DFT results

[r2SCAN] ruthenium at the coincidence-lattice interface of rhodium (111) with the (0001) face of β-phase Si3N4, substituting on the most open Rh site, one solute atom per 1.56 nm², matched at 25:3 surface cells, rotated by 30°, Si3N4 strained by 2% and 2% (remark: not checked against measurements; an idealized interface, with no sites tried inside the Si3N4): segregation energy from substitutional solution in bulk rhodium (negative when the solute is bound) = 0.30 eV
[RPBE] Sn in fcc Rh at the Σ = 11 symmetric tilt boundary, GB plane (113), rotation axis [1-10], one solute atom per 0.84 nm² (remark: the same calculation in r2SCAN missed its lab check): energy change on moving the solute from a substitutional site in bulk Rh to the most stable segregation site = -0.27 eV
[r2SCAN] S at the coincidence boundary between Rh (111) and hexagonal wurtzite AlN (000-1) terminated by N, substituting on the most open Rh site, one solute atom per 0.75 nm², matched at 4:3 surface cells, rotated by 30°, AlN strained by -0.1% and -0.1% (remark: not checked against measurements; an idealized interface, with no sites tried inside the AlN): segregation energy from substitutional solution in bulk rhodium (negative when the solute is bound) = -1.76 eV
[r2SCAN] P at the coincidence interface of Rh(111) with Ta-terminated WC-type TaN(0001), substituting for Rh 1.3 Å from the interface plane, one solute atom per 1.00 nm², matched at 16:13 surface cells, rotated by 13.9°, TaN strained by 1.5% and 1.5% (remark: not checked against measurements; an idealized interface, with no sites tried inside the TaN): segregation energy from substitutional solution in bulk rhodium (negative when the solute is bound) = -0.71 eV